With r2SCAN+rVV10 with HSE06 band edges, we obtain for GaAs(110) covered by PrScO₃(100) (remark: 4f levels left out) a valence offset (film less substrate) of -3.26 eV and a conduction offset (film less substrate) of 1.50 eV.
Calculations on SrCO₃(001) covered by InGa₃N₄(010) [wurtzite (11-20)] with r2SCAN+rVV10 with HSE06 band edges yield a valence offset (film less substrate) of 1.49 eV and a conduction offset (film less substrate) of -2.72 eV.
With r2SCAN+rVV10 with HSE06 band edges, we obtain for Ba₅Nb₄O₁₅(0001) covered by SrCl₂(111) a valence offset (film less substrate) of -1.78 eV and a conduction offset (film less substrate) of 0.768 eV.
With r2SCAN+rVV10 with HSE06 band edges, we obtain for Fm-3m MgS(100) on P63/m LaBr3(10-11) a valence offset (film less substrate) of 1.38 eV and a conduction offset (film less substrate) of 0.809 eV.